gaseous Rh(CH3CH2O)F5 by ωB97M-V//ωB97X-D3(BJ) (remark: spin-contaminated; a ground state's spin is unsure; a species has a lower, rearranged form) => energy of the quartet relative to the doublet 0.7 kJ/mol